Relaxed structures from a DFT study of these cases:
- an O vacancy with 2 Al in place of 2 Hf beside it near the interface of amorphous HfO2 on amorphous In2O3
- an O vacancy near the interface of amorphous HfO2 on amorphous In2O3

They can include metastable forms and reference structures, such as a clean host or a free molecule. Learned potentials proposed many of the starting structures, and made any amorphous part.

A periodic cell (Al2Hf38In52O157, charge -2), relaxed in r2SCAN:
249
Lattice="11 0 0 0 11 0 0 0 26.2338" pbc="T T T"
O 9.479 7.11 0.209
Hf 7.675 8.139 0.204
O 5.804 9.455 0.201
Hf 5.554 5.483 0.332
O 10.989 4.573 0.4
O 1.05 0.817 0.537
O 3.87 6.459 0.499
In 9.815 0.24 0.599
In 1.789 5.711 0.603
O 7.714 0.845 0.695
O 2.707 3.676 0.962
O 2.776 9.674 1.074
In 5.724 0.327 1.37
In 0.756 2.912 1.427
In 4.3 8.289 1.437
O 3.772 1.262 1.566
O 6.469 7.162 1.605
O 8.657 9.307 1.64
O 9.89 1.975 1.864
In 10.723 8.331 1.907
In 7.928 2.894 2.046
O 5.571 4.596 2.096
O 1.524 7.265 2.088
In 2.126 0.135 2.449
O 6.107 2.008 2.594
In 4.189 3.046 2.701
O 1.037 4.756 2.888
O 8.281 4.796 2.897
O 0.197 10.182 3.06
O 5.642 10.135 3.178
O 1.372 1.94 3.269
In 6.513 5.926 3.447
O 4.267 7.464 3.39
In 7.521 9.188 3.354
In 10.159 5.313 3.619
O 10.048 7.439 3.73
In 2.364 6.418 3.811
In 10.271 1.384 3.905
O 8.245 2.036 4.066
O 3.51 4.474 4.181
O 7.184 7.565 4.497
O 2.704 10.532 4.481
In 6.366 0.942 4.552
O 4.382 1.959 4.637
O 10.436 3.388 4.707
In 1.578 3.575 4.678
In 4.26 9.005 4.861
O 7.963 10.468 4.913
In 0.822 9.573 5.049
O 2.269 8.019 5.301
O 6.464 4.964 5.391
In 8.358 3.54 5.585
O 1.3 5.551 5.591
In 8.994 7.499 5.649
O 10.753 0.458 5.699
O 9.284 5.464 5.697
In 4.835 3.675 5.813
In 3.246 0.82 6.146
O 5.14 10.631 6.146
O 6.729 2.351 6.224
O 1.881 2.519 6.451
O 10.405 8.862 6.484
O 4.667 7.846 6.639
In 9.043 10.523 6.68
In 2.685 6.701 7.021
In 10.816 4.941 7.086
In 6.083 6.271 7.148
O 7.627 7.847 7.201
O 4.242 5.134 7.263
O 9.702 3.071 7.418
O 4.267 2.277 7.466
In 0.398 1.545 7.569
O 1.933 10.843 7.646
In 6.065 1.309 7.872
In 5.788 9.263 7.865
O 7.461 10.707 8.095
O 1.657 5.019 8.175
O 10.185 6.492 8.346
O 10.191 0.061 8.426
In 3.036 3.566 8.544
O 7.364 5.094 8.59
O 1.802 7.689 8.634
In 0.438 9.23 8.621
O 4.765 10.882 9.016
In 8.341 7.125 9.097
O 5.986 7.564 9.119
In 8.788 3.421 9.348
O 1.622 2.106 9.423
O 6.711 2.315 9.606
In 2.724 0.252 9.653
O 9.628 8.825 9.744
In 0.798 6.074 9.775
O 10.557 4.317 9.909
In 8.711 10.765 10.028
O 4.114 4.061 10.232
In 6.107 4.412 10.161
O 1.396 9.94 10.572
O 9.45 1.752 10.669
In 5.698 0.704 10.82
O 6.813 9.918 10.872
In 0.503 2.934 11.119
O 7.999 7.219 11.197
In 5.769 7.9 11.154
O 7.918 4.205 11.28
O 3.642 7.386 11.398
O 3.736 0.79 11.48
O 1.701 4.791 11.524
O 0.531 7.182 11.527
O 5.786 5.769 11.779
In 9.742 8.262 11.854
In 3.696 5.314 11.973
In 2.095 8.588 12.027
O 9.138 10.28 12.149
In 8.359 2.526 12.404
O 6.779 1.157 12.487
In 7.771 5.774 12.747
O 1.174 1.683 12.822
O 10.297 3.708 12.836
In 0.291 5.549 13.027
O 5.921 8.559 13.132
In 10.705 0.085 13.24
In 3.337 1.845 13.193
O 4.352 3.603 13.228
In 7.228 10.216 13.239
O 0.298 9.101 13.427
O 9.548 6.815 13.456
O 3.259 8.917 13.819
O 9.413 1.614 14.011
O 7.192 3.511 14.103
O 4.099 6.145 14.219
O 1.503 4.171 14.338
Al 4.702 7.925 14.293
Hf 0.195 2.741 14.622
O 6.833 5.988 14.584
Hf 5.387 4.383 14.794
O 0.828 6.607 14.781
O 8.617 9.204 14.781
O 3.917 0.701 14.919
O 0.661 0.541 15.145
O 7.081 0.49 15.077
In 2.349 10.274 15.065
Hf 10.437 8.083 15.191
Hf 7.982 2.306 15.548
O 9.699 3.765 15.615
Hf 2.463 5.691 15.598
O 5.65 8.251 15.751
O 3.559 3.938 15.948
O 1.207 8.84 15.968
O 5.878 2.631 16.256
O 9.205 6.689 16.312
Al 4.99 1.021 16.384
Hf 6.962 6.966 16.354
Hf 8.07 10.287 16.435
O 9.199 0.985 16.587
O 0.866 2.482 16.607
O 3.201 7.288 16.563
O 5.626 5.395 16.677
O 10.044 9.588 16.93
Hf 9.354 4.87 17.237
O 6.034 10.811 17.258
Hf 0.119 0.74 17.371
O 8.003 3.353 17.408
O 1.627 5.099 17.367
O 3.642 1.22 17.556
Hf 2.531 3.211 17.603
O 7.678 8.528 17.608
Hf 2.082 8.332 17.731
O 1.574 10.395 17.917
Hf 6.207 4.056 17.985
O 7.549 5.724 18.208
O 0.33 7.434 18.198
O 4.36 3.487 18.564
Hf 9.67 8.678 18.727
O 8.289 10.514 18.737
O 10.495 4.442 18.788
O 1.492 1.732 18.921
O 10.099 1.491 19.047
Hf 6.396 9.807 18.972
O 3.307 9.181 19.215
Hf 2.94 0.26 19.307
Hf 1.03 5.811 19.417
O 2.863 6.626 19.352
O 5.809 7.941 19.391
O 2.091 3.977 19.636
O 4.974 10.97 19.824
O 8.976 7.216 19.88
Hf 0.193 2.918 20.104
O 6.101 4.485 20.07
Hf 7.079 6.439 20.182
O 10.342 9.856 20.19
Hf 8.871 0.614 20.4
Hf 4.051 3.649 20.532
Hf 3.967 7.715 20.502
O 7.164 1.833 20.573
O 0.47 7.399 20.734
O 3.551 1.741 20.836
O 7.111 10.241 21.002
O 0.198 4.898 21.194
O 1.839 10.761 21.157
O 9.53 2.494 21.302
O 8.377 5.158 21.26
O 5.401 6.648 21.457
Hf 5.621 0.795 21.561
Hf 0.762 9.129 21.715
Hf 7.411 3.514 21.805
Hf 9.826 6.546 21.847
O 3.158 4.773 21.93
O 1.03 2.481 21.971
O 7.739 7.596 21.979
O 2.731 8.094 22.022
O 5.338 2.854 22.139
O 9.275 0.121 22.337
O 9.946 8.537 22.632
O 4.211 10.901 22.675
Hf 2.427 1.055 22.77
Hf 7.982 9.559 22.84
Hf 1.265 4.437 23.015
O 6.404 4.798 23.162
O 0.585 6.439 23.233
Hf 10.184 1.792 23.253
Hf 6.43 6.809 23.362
O 6.737 0.32 23.472
O 8.156 2.756 23.471
Hf 4.384 4.416 23.603
O 6.092 8.841 23.577
O 0.762 0.593 23.771
O 2.947 2.829 23.768
O 1.101 9.032 23.796
O 9.149 6.276 23.868
O 4.505 6.457 23.922
O 10.7 3.658 23.995
Hf 2.566 7.311 23.987
O 2.471 5.224 24.475
Hf 4.983 10.297 24.511
Hf 10.428 7.872 24.672
O 3.102 0.436 24.818
O 8.515 9.002 24.766
O 3.478 8.92 24.866
O 9.332 1.12 24.985
Hf 7.408 1.784 25.097
In 9.384 4.8 25.363
O 6.841 6.558 25.382
O 5.459 1.124 25.55
O 4.959 3.89 25.476
Hf 1.753 10.089 25.545
O 1.249 7.37 25.6
In 3.52 2.236 25.855
O 7.822 3.593 26.157
O 10.839 9.479 26.215

A periodic cell (Al2Hf38In52O157, charge -1, net moment 1 μB), relaxed in r2SCAN:
249
Lattice="11 0 0 0 11 0 0 0 26.2338" pbc="T T T"
O 9.489 7.121 0.226
Hf 7.682 8.137 0.205
O 5.804 9.449 0.236
Hf 5.59 5.451 0.336
O 10.992 4.569 0.41
O 3.898 6.425 0.505
In 9.813 0.24 0.599
O 1.049 0.811 0.557
In 1.805 5.697 0.556
O 7.711 0.869 0.713
O 2.712 3.667 0.973
O 2.773 9.658 1.094
In 5.723 0.32 1.386
In 0.76 2.907 1.434
In 4.296 8.267 1.411
O 3.772 1.252 1.581
O 6.506 7.14 1.62
O 8.654 9.318 1.649
O 9.898 1.968 1.877
In 10.721 8.31 1.894
In 7.927 2.862 2.05
O 5.582 4.577 2.11
O 1.516 7.228 2.072
In 2.125 0.125 2.455
O 6.103 1.994 2.625
In 4.19 3.034 2.707
O 1.035 4.728 2.902
O 8.282 4.738 2.968
O 0.204 10.157 3.069
O 5.651 10.137 3.214
O 1.375 1.925 3.283
O 4.264 7.466 3.377
In 7.52 9.161 3.353
In 6.523 5.909 3.451
In 10.169 5.303 3.628
O 10.035 7.428 3.728
In 2.369 6.399 3.788
In 10.285 1.371 3.911
O 8.254 1.984 4.075
O 3.512 4.465 4.184
O 7.176 7.548 4.509
O 2.702 10.519 4.498
In 6.364 0.915 4.564
O 4.372 1.947 4.65
O 10.437 3.372 4.729
In 1.58 3.562 4.684
In 4.262 8.998 4.854
O 7.952 10.421 4.935
In 0.82 9.547 5.045
O 2.271 7.998 5.283
O 6.457 4.954 5.398
In 8.347 3.53 5.55
O 1.287 5.543 5.579
O 10.756 0.435 5.702
O 9.275 5.452 5.698
In 8.987 7.485 5.654
In 4.834 3.66 5.814
In 3.241 0.809 6.154
O 6.726 2.339 6.223
O 5.134 10.625 6.164
O 1.875 2.506 6.457
O 10.403 8.843 6.481
O 4.662 7.846 6.636
In 9.045 10.505 6.681
In 2.673 6.683 6.997
In 10.804 4.914 7.073
In 6.071 6.268 7.143
O 4.233 5.131 7.248
O 7.619 7.835 7.207
O 9.69 3.047 7.411
O 4.264 2.273 7.47
In 0.392 1.528 7.566
O 1.933 10.831 7.655
In 6.058 1.301 7.874
In 5.779 9.256 7.879
O 1.648 5 8.15
O 7.456 10.7 8.085
O 10.166 6.46 8.339
O 10.187 0.046 8.424
In 3.03 3.559 8.543
O 7.349 5.086 8.578
O 1.79 7.669 8.604
In 0.449 9.227 8.626
O 4.757 10.883 9.023
In 8.329 7.104 9.095
O 5.968 7.559 9.128
In 8.783 3.41 9.335
O 1.622 2.089 9.41
O 6.702 2.303 9.606
In 2.725 0.245 9.669
In 0.794 6.053 9.748
O 9.619 8.817 9.72
O 10.564 4.282 9.888
In 8.692 10.752 10.024
O 4.114 4.083 10.212
In 6.104 4.41 10.156
O 9.433 1.733 10.645
O 1.414 9.911 10.562
In 5.686 0.7 10.837
O 6.799 9.918 10.843
In 0.503 2.897 11.104
O 7.992 7.205 11.195
In 5.775 7.908 11.174
O 7.921 4.197 11.251
O 3.727 0.836 11.485
O 1.72 4.758 11.478
O 0.53 7.153 11.489
O 3.642 7.408 11.464
O 5.785 5.77 11.777
In 9.744 8.252 11.809
In 3.697 5.318 11.972
In 2.075 8.59 12.085
O 9.104 10.268 12.15
In 8.357 2.516 12.38
O 6.77 1.156 12.501
In 7.764 5.739 12.749
O 1.161 1.658 12.797
O 10.296 3.687 12.805
In 0.311 5.5 12.957
O 5.898 8.61 13.147
In 3.313 1.867 13.224
O 4.359 3.617 13.224
In 10.681 0.059 13.253
O 0.257 9.061 13.326
In 7.23 10.238 13.289
O 9.55 6.785 13.418
O 3.223 8.983 13.897
O 9.395 1.619 13.991
O 7.214 3.579 14.06
O 4.098 6.171 14.229
O 1.535 4.119 14.302
Al 4.671 7.973 14.317
Hf 0.19 2.725 14.617
O 6.838 6.043 14.581
O 0.859 6.557 14.675
Hf 5.39 4.425 14.788
O 8.679 9.253 14.84
O 3.901 0.762 14.974
O 7.089 0.52 15.109
O 0.626 0.552 15.11
Hf 10.401 7.972 15.064
In 2.336 10.324 15.22
Hf 7.985 2.363 15.525
O 9.717 3.796 15.597
Hf 2.457 5.664 15.579
O 5.633 8.282 15.773
O 3.568 3.946 15.938
O 1.055 8.783 15.878
O 5.901 2.688 16.231
O 9.219 6.698 16.286
Al 5.031 1.071 16.398
Hf 6.962 7.007 16.356
O 3.152 7.304 16.546
Hf 8.128 10.364 16.487
O 9.216 1.089 16.576
O 0.891 2.479 16.588
O 5.631 5.439 16.665
O 10.128 9.804 17.111
Hf 9.373 4.886 17.236
O 6.063 10.853 17.29
Hf 0.112 0.74 17.375
O 8.009 3.398 17.389
O 1.627 5.105 17.357
O 1.858 10.489 17.524
O 3.755 1.333 17.64
Hf 2.55 3.196 17.597
Hf 1.991 8.363 17.623
O 7.739 8.566 17.6
Hf 6.218 4.116 17.985
O 7.56 5.766 18.21
O 0.313 7.426 18.209
O 4.349 3.647 18.548
O 10.5 4.443 18.791
Hf 9.689 8.698 18.762
O 8.278 10.553 18.769
O 1.465 1.64 18.912
O 10.076 1.51 19.049
Hf 6.416 9.8 18.976
O 3.063 9.142 19.25
Hf 2.958 0.24 19.276
O 5.782 7.934 19.335
Hf 1.058 5.801 19.421
O 2.934 6.487 19.432
O 2.065 3.91 19.623
O 8.958 7.253 19.917
O 4.923 10.816 19.874
Hf 0.186 2.908 20.099
O 6.124 4.497 20.084
Hf 7.076 6.458 20.201
O 10.403 9.885 20.179
Hf 8.855 0.644 20.416
Hf 4.054 3.671 20.518
Hf 3.953 7.724 20.477
O 7.14 1.837 20.573
O 0.474 7.393 20.724
O 3.615 1.736 20.768
O 7.112 10.244 21.014
O 0.209 4.895 21.194
O 1.858 10.784 21.169
O 9.517 2.511 21.314
O 8.38 5.171 21.269
O 5.403 6.694 21.46
Hf 5.601 0.791 21.555
Hf 0.796 9.126 21.703
Hf 7.403 3.528 21.808
Hf 9.836 6.551 21.849
O 3.151 4.755 21.939
O 1.028 2.475 21.971
O 7.739 7.605 22.008
O 2.74 8.095 22.025
O 5.329 2.864 22.147
O 9.274 0.13 22.343
O 9.962 8.546 22.624
O 4.204 10.925 22.701
Hf 2.408 1.056 22.782
Hf 7.987 9.566 22.85
Hf 1.268 4.437 23.016
O 6.4 4.813 23.16
O 0.605 6.447 23.227
Hf 10.176 1.799 23.262
Hf 6.408 6.826 23.366
O 6.729 0.339 23.477
O 8.15 2.777 23.486
Hf 4.385 4.406 23.602
O 6.1 8.856 23.607
O 0.755 0.606 23.793
O 2.944 2.826 23.779
O 1.113 9.044 23.794
O 9.18 6.283 23.884
O 4.491 6.453 23.914
O 10.703 3.66 24.001
Hf 2.57 7.314 23.978
O 2.465 5.223 24.494
Hf 4.979 10.309 24.519
Hf 10.436 7.88 24.667
O 3.094 0.431 24.841
O 8.53 9.01 24.775
O 3.487 8.914 24.884
O 9.318 1.129 24.995
Hf 7.396 1.794 25.097
In 9.39 4.793 25.363
O 6.842 6.565 25.385
O 4.968 3.875 25.476
O 5.457 1.118 25.571
O 1.258 7.388 25.601
Hf 1.756 10.076 25.557
In 3.518 2.231 25.861
O 7.808 3.617 26.177
O 10.84 9.483 26.226

A periodic cell (Al2Hf38In52O157, charge +1, net moment 1 μB), relaxed in r2SCAN:
249
Lattice="11 0 0 0 11 0 0 0 26.2338" pbc="T T T"
O 10.85 9.491 -0.002
O 9.504 7.133 0.234
Hf 7.693 8.137 0.21
Hf 5.638 5.433 0.347
O 5.805 9.441 0.264
O 0.006 4.572 0.414
In 1.828 5.694 0.52
O 3.934 6.4 0.503
In 9.823 0.25 0.591
O 1.058 0.817 0.561
O 7.721 0.886 0.719
O 2.725 3.668 0.977
O 2.771 9.661 1.095
In 5.734 0.315 1.397
In 0.774 2.91 1.438
In 4.276 8.253 1.383
O 3.783 1.251 1.589
O 6.562 7.101 1.631
O 8.659 9.325 1.666
O 9.917 1.968 1.888
In 10.727 8.304 1.891
In 7.939 2.833 2.057
O 5.596 4.561 2.127
O 1.523 7.214 2.059
In 2.134 0.123 2.458
O 6.112 1.982 2.65
In 4.199 3.025 2.716
O 1.038 4.721 2.924
O 8.282 4.667 3.08
O 0.22 10.148 3.086
O 1.392 1.922 3.297
O 5.673 10.143 3.252
O 4.264 7.474 3.363
In 7.53 9.138 3.364
In 6.531 5.889 3.464
In 10.182 5.304 3.652
O 10.029 7.428 3.739
In 2.376 6.387 3.775
In 10.313 1.358 3.915
O 8.273 1.916 4.083
O 3.518 4.455 4.196
O 7.168 7.531 4.525
O 2.711 10.508 4.516
In 6.375 0.891 4.575
O 4.38 1.931 4.669
In 1.584 3.56 4.697
O 10.441 3.357 4.751
In 4.269 8.987 4.854
O 7.927 10.359 4.999
In 0.822 9.532 5.052
O 2.272 7.983 5.278
O 6.451 4.94 5.421
In 8.344 3.522 5.502
O 1.278 5.539 5.588
O 10.757 0.418 5.715
O 9.271 5.447 5.717
In 8.974 7.478 5.671
In 4.838 3.642 5.825
In 3.245 0.801 6.162
O 6.747 2.313 6.233
O 5.142 10.611 6.206
O 1.885 2.506 6.474
O 10.401 8.831 6.495
O 4.652 7.829 6.643
In 9.043 10.497 6.706
In 2.656 6.67 6.994
In 10.788 4.911 7.089
In 6.058 6.25 7.158
O 7.598 7.822 7.223
O 4.217 5.117 7.251
O 9.692 3.035 7.422
O 4.269 2.258 7.486
In 0.39 1.526 7.561
O 1.939 10.827 7.655
In 6.058 1.276 7.879
In 5.765 9.226 7.891
O 1.633 4.998 8.16
O 7.463 10.673 8.18
O 10.196 0.036 8.426
O 10.137 6.462 8.361
In 3.015 3.552 8.532
O 7.322 5.072 8.595
O 1.775 7.662 8.603
In 0.421 9.2 8.631
O 4.768 10.86 9.046
In 8.291 7.096 9.122
O 5.962 7.558 9.167
In 8.772 3.414 9.33
O 1.61 2.084 9.41
O 6.697 2.273 9.615
In 2.711 0.236 9.657
O 9.577 8.818 9.735
In 0.777 6.051 9.757
O 10.551 4.282 9.893
In 8.725 10.77 10.036
O 4.09 4.069 10.212
In 6.082 4.375 10.171
O 1.384 9.912 10.547
O 9.431 1.736 10.64
In 5.658 0.668 10.853
In 0.5 2.905 11.105
O 6.643 9.811 11.09
O 7.91 4.188 11.242
O 7.951 7.197 11.226
In 5.722 7.853 11.25
O 3.696 0.824 11.47
O 1.693 4.774 11.488
O 0.497 7.172 11.487
O 3.616 7.401 11.468
O 5.765 5.738 11.797
In 9.697 8.249 11.837
In 3.674 5.294 11.981
In 2.037 8.596 12.066
O 9.07 10.281 12.126
In 8.344 2.509 12.376
O 6.764 1.152 12.483
O 1.147 1.655 12.802
O 10.287 3.684 12.804
In 7.762 5.709 12.762
In 0.267 5.518 12.959
In 10.646 0.063 13.249
In 3.303 1.844 13.214
O 4.357 3.581 13.215
O 0.207 9.069 13.349
In 7.17 10.218 13.302
O 9.526 6.783 13.43
O 5.785 8.543 13.391
O 3.13 9.022 13.861
O 9.383 1.615 13.986
O 7.207 3.552 14.045
O 4.051 6.1 14.185
O 1.519 4.131 14.293
Al 4.372 7.901 14.549
Hf 0.174 2.722 14.612
O 6.851 5.993 14.599
O 0.823 6.564 14.685
Hf 5.385 4.391 14.783
O 8.631 9.241 14.8
O 3.891 0.747 14.959
O 7.054 0.523 15.101
O 0.592 0.563 15.118
Hf 10.41 8.023 15.099
In 2.296 10.358 15.228
Hf 7.976 2.351 15.526
Hf 2.428 5.613 15.521
O 9.703 3.787 15.581
O 5.73 8.333 15.644
O 3.559 3.924 15.92
O 1.1 8.77 15.896
O 5.894 2.693 16.22
O 3.303 7.461 16.235
O 9.207 6.682 16.278
Al 5.03 1.065 16.38
Hf 7.054 6.958 16.354
Hf 8.104 10.345 16.466
O 9.202 1.07 16.572
O 0.88 2.496 16.59
O 5.624 5.46 16.662
O 10.092 9.743 17.015
Hf 9.376 4.862 17.229
O 1.689 5.195 17.334
O 6.046 10.84 17.282
Hf 0.102 0.746 17.374
O 8.005 3.388 17.39
O 3.728 1.333 17.602
Hf 2.559 3.195 17.602
Hf 2.117 8.319 17.591
O 7.708 8.563 17.567
O 1.805 10.448 17.576
Hf 6.216 4.123 17.978
O 7.577 5.771 18.177
O 0.374 7.479 18.18
O 4.362 3.623 18.543
Hf 9.732 8.716 18.749
O 10.541 4.473 18.757
O 8.304 10.541 18.753
O 1.483 1.672 18.902
O 10.085 1.538 19.034
Hf 6.428 9.819 18.986
O 3.207 9.18 19.158
Hf 2.975 0.258 19.276
O 2.91 6.631 19.273
O 5.802 7.952 19.325
Hf 1.062 5.842 19.406
O 2.088 3.963 19.599
O 8.962 7.284 19.886
O 4.957 10.884 19.866
Hf 0.205 2.933 20.095
O 6.134 4.519 20.063
Hf 7.088 6.477 20.196
O 10.431 9.918 20.155
Hf 8.868 0.659 20.405
Hf 3.966 7.748 20.449
Hf 4.075 3.675 20.519
O 7.162 1.857 20.573
O 0.47 7.42 20.704
O 3.608 1.754 20.78
O 7.131 10.263 21.012
O 1.888 10.781 21.143
O 0.221 4.915 21.175
O 8.4 5.186 21.243
O 9.537 2.527 21.307
O 5.403 6.714 21.432
Hf 5.626 0.814 21.564
Hf 0.798 9.15 21.699
Hf 7.425 3.548 21.806
Hf 9.845 6.568 21.845
O 3.168 4.786 21.915
O 1.048 2.493 21.952
O 7.747 7.609 22.001
O 2.74 8.116 21.984
O 5.348 2.885 22.137
O 9.289 0.144 22.331
O 9.966 8.561 22.618
O 4.222 10.941 22.7
Hf 2.428 1.074 22.769
Hf 8.003 9.582 22.851
Hf 1.282 4.452 22.998
O 6.408 4.841 23.141
O 0.627 6.466 23.201
Hf 10.19 1.812 23.256
Hf 6.399 6.852 23.36
O 6.748 0.363 23.482
O 8.164 2.809 23.493
Hf 4.395 4.426 23.596
O 6.112 8.882 23.601
O 0.768 0.617 23.77
O 2.961 2.843 23.762
O 1.122 9.059 23.787
O 9.211 6.29 23.886
O 4.484 6.478 23.881
O 10.727 3.673 23.992
Hf 2.571 7.333 23.954
O 2.475 5.237 24.484
Hf 4.985 10.323 24.518
Hf 10.444 7.892 24.666
O 3.101 0.448 24.838
O 8.541 9.018 24.778
O 3.494 8.926 24.881
O 9.326 1.149 24.993
Hf 7.404 1.81 25.095
In 9.41 4.788 25.356
O 6.838 6.586 25.374
O 4.988 3.88 25.463
O 5.47 1.118 25.583
O 1.27 7.396 25.589
Hf 1.764 10.09 25.552
In 3.536 2.241 25.859
O 7.809 3.644 26.199

A periodic cell (Al2Hf38In52O157, charge +2), relaxed in r2SCAN:
249
Lattice="11 0 0 0 11 0 0 0 26.2338" pbc="T T T"
O 9.499 7.128 0.24
Hf 7.692 8.134 0.204
O 5.811 9.447 0.242
Hf 5.603 5.438 0.341
O 10.994 4.565 0.427
In 1.825 5.674 0.516
O 3.91 6.412 0.517
In 9.812 0.235 0.593
O 1.06 0.804 0.56
O 7.716 0.882 0.719
O 2.718 3.657 0.976
O 2.757 9.628 1.113
In 5.732 0.318 1.382
In 0.768 2.885 1.413
In 4.315 8.263 1.393
O 3.781 1.243 1.578
O 6.523 7.136 1.633
O 8.656 9.33 1.652
O 9.912 1.958 1.88
In 10.713 8.313 1.885
In 7.936 2.837 2.049
O 5.59 4.567 2.118
O 1.488 7.178 2.072
In 2.134 0.119 2.456
O 6.109 1.983 2.642
In 4.196 3.023 2.705
O 1.033 4.741 2.924
O 8.261 4.672 3.091
O 0.217 10.15 3.081
O 5.652 10.136 3.226
O 1.39 1.931 3.284
In 7.517 9.15 3.345
O 4.265 7.47 3.372
In 6.501 5.913 3.457
In 10.168 5.317 3.628
O 10.022 7.434 3.724
In 2.392 6.393 3.79
In 10.308 1.364 3.91
O 8.276 1.938 4.076
O 3.514 4.465 4.182
O 7.164 7.548 4.515
O 2.702 10.52 4.516
In 6.369 0.904 4.563
O 4.367 1.95 4.657
O 10.448 3.376 4.737
In 1.59 3.559 4.687
In 4.267 9.003 4.847
In 0.82 9.538 5.048
O 7.938 10.384 4.957
O 2.273 7.993 5.281
O 6.44 4.974 5.414
In 8.327 3.563 5.466
O 1.308 5.538 5.593
In 8.97 7.495 5.648
O 10.766 0.433 5.71
O 9.283 5.464 5.707
In 4.833 3.665 5.814
In 3.242 0.817 6.157
O 6.736 2.357 6.2
O 5.14 10.636 6.169
O 1.879 2.518 6.473
O 10.4 8.836 6.487
O 4.66 7.857 6.638
In 9.051 10.511 6.677
In 2.671 6.689 6.999
In 10.812 4.913 7.059
In 6.064 6.276 7.151
O 7.617 7.835 7.216
O 4.222 5.139 7.254
O 9.718 3.062 7.436
O 4.269 2.281 7.471
In 0.388 1.541 7.57
O 1.934 10.845 7.669
In 6.069 1.311 7.846
In 5.788 9.269 7.863
O 7.463 10.712 8.087
O 1.632 5.006 8.175
O 10.187 0.054 8.423
O 10.149 6.423 8.376
In 3.026 3.566 8.534
O 7.336 5.106 8.597
O 1.763 7.678 8.597
In 0.442 9.251 8.64
O 4.767 10.894 9.009
In 8.311 7.12 9.114
O 5.963 7.588 9.133
In 8.777 3.434 9.335
O 1.614 2.104 9.425
O 6.715 2.311 9.581
In 2.726 0.252 9.664
O 9.614 8.821 9.725
In 0.805 6.075 9.77
O 10.53 4.339 9.953
In 8.707 10.771 10.023
O 4.098 4.065 10.221
In 6.087 4.403 10.159
O 9.446 1.761 10.645
O 1.402 9.934 10.576
In 5.7 0.707 10.8
O 6.815 9.926 10.865
In 0.515 2.926 11.116
O 7.979 7.226 11.216
In 5.742 7.91 11.173
O 7.9 4.2 11.259
O 3.744 0.794 11.467
O 1.699 4.793 11.503
O 0.504 7.189 11.503
O 3.607 7.413 11.463
O 5.763 5.776 11.767
In 9.72 8.282 11.833
In 3.684 5.315 11.978
In 2.049 8.608 12.101
O 9.122 10.311 12.141
In 8.355 2.523 12.385
O 6.753 1.176 12.48
In 7.737 5.747 12.746
O 1.198 1.715 12.84
O 10.302 3.709 12.809
In 0.274 5.56 12.967
O 5.845 8.619 13.138
In 10.713 0.083 13.244
In 3.377 1.796 13.213
O 4.323 3.602 13.231
In 7.202 10.238 13.237
O 9.528 6.79 13.447
O 0.227 9.081 13.381
O 3.174 8.98 13.91
O 9.425 1.636 13.993
O 7.205 3.549 14.068
O 4.077 6.167 14.221
Al 4.63 7.971 14.311
O 1.427 4.285 14.362
Hf 0.174 2.746 14.616
O 6.815 6.017 14.581
O 0.855 6.682 14.705
Hf 5.379 4.397 14.788
O 8.558 9.205 14.774
O 3.917 0.716 14.965
O 0.646 0.518 15.13
O 7.088 0.523 15.069
Hf 10.282 8.021 15.116
In 2.349 10.29 15.286
Hf 7.983 2.353 15.535
O 9.693 3.782 15.605
Hf 2.464 5.691 15.585
O 5.599 8.269 15.762
O 3.527 3.94 15.907
O 1.07 8.643 15.956
O 5.884 2.681 16.223
O 9.186 6.684 16.291
Al 5.025 1.059 16.393
Hf 6.929 6.986 16.354
Hf 8.077 10.338 16.435
O 3.174 7.433 16.465
O 9.223 1.022 16.561
O 0.876 2.483 16.578
O 5.589 5.422 16.669
O 10.122 9.627 16.9
Hf 9.344 4.872 17.252
O 6.081 10.855 17.267
Hf 0.125 0.748 17.355
O 7.999 3.365 17.405
O 1.671 5.146 17.361
O 3.715 1.302 17.6
Hf 2.543 3.211 17.604
O 7.698 8.552 17.568
O 1.799 10.402 17.55
Hf 2.085 8.295 17.788
Hf 6.207 4.096 17.988
O 7.543 5.751 18.195
O 0.316 7.425 18.238
O 4.346 3.596 18.547
Hf 9.676 8.671 18.719
O 8.339 10.513 18.713
O 10.513 4.447 18.776
O 1.485 1.663 18.885
O 10.097 1.507 19.026
Hf 6.437 9.809 18.975
Hf 2.989 0.275 19.305
O 2.853 6.673 19.301
O 3.19 9.206 19.278
Hf 1.028 5.802 19.444
O 5.793 7.956 19.362
O 2.081 3.948 19.622
O 4.984 10.916 19.833
O 8.965 7.254 19.889
Hf 0.198 2.904 20.105
O 6.115 4.492 20.072
O 10.432 9.856 20.119
Hf 7.08 6.453 20.201
Hf 8.876 0.632 20.393
Hf 4.069 3.658 20.529
Hf 3.969 7.724 20.503
O 7.172 1.835 20.568
O 3.592 1.737 20.79
O 0.483 7.375 20.761
O 7.149 10.242 20.983
O 0.201 4.88 21.2
O 8.388 5.165 21.247
O 1.855 10.783 21.159
O 9.537 2.495 21.303
O 5.403 6.671 21.451
Hf 5.635 0.796 21.562
Hf 0.783 9.134 21.705
Hf 7.423 3.523 21.806
O 3.167 4.777 21.922
Hf 9.835 6.544 21.865
O 1.041 2.47 21.965
O 7.745 7.59 21.997
O 2.741 8.1 22.02
O 5.346 2.857 22.135
O 9.308 0.11 22.312
O 9.961 8.539 22.624
O 4.22 10.916 22.684
Hf 2.424 1.051 22.778
Hf 8.002 9.56 22.842
Hf 1.278 4.425 23.018
O 6.409 4.809 23.154
O 0.603 6.432 23.244
Hf 10.19 1.782 23.257
Hf 6.422 6.82 23.375
O 6.751 0.337 23.458
O 8.171 2.783 23.487
Hf 4.396 4.411 23.602
O 6.109 8.854 23.587
O 0.769 0.597 23.792
O 2.954 2.831 23.765
O 1.114 9.037 23.797
O 9.175 6.274 23.891
O 4.5 6.456 23.909
O 10.725 3.641 24.01
Hf 2.576 7.316 23.978
O 2.476 5.221 24.497
Hf 4.987 10.303 24.506
Hf 10.441 7.874 24.673
O 3.107 0.427 24.836
O 8.534 9.001 24.771
O 3.494 8.912 24.89
O 9.318 1.11 24.984
Hf 7.406 1.795 25.091
In 9.405 4.769 25.352
O 6.841 6.568 25.391
O 4.978 3.87 25.473
O 5.472 1.109 25.561
O 1.268 7.386 25.607
Hf 1.762 10.075 25.553
In 3.534 2.226 25.852
O 7.819 3.617 26.191
O 10.847 9.481 26.23
